[r2SCAN] AgAu2HfZr5 (Fmm2, orthorhombic), (100) facet, film 9.2 angstroms in thickness: surface energy γ = 1.8 J m⁻²
[rigid-ion Morse (force field)] O4SiTi (Pmn21, orthorhombic), (100) facet, film 5.7 angstroms in thickness (remark: doubtful): surface energy γ = 1.1 J m⁻²